Computed values

SrPdP in P-6m2, neutral H interstitial, 24-atom cell, from the pure elements by DFT (PBEsol) => formation enthalpy 0.09 eV
Zr2Br3ClI4 in P1 by PET-OMat-S+D3(BJ) (machine-learned potential) => bulk elastic modulus 10 GPa
TaMo in C2/m, (100) face, 11.9 Å slab by r2SCAN meta-GGA => surface energy 3.12 J/m²
Ca2Zn4AlGe3 in P-4m2 by BEEF-vdW => density of states N(E) averaged over approximately E_F ± 0.4 eV 0.200 states/eV per atom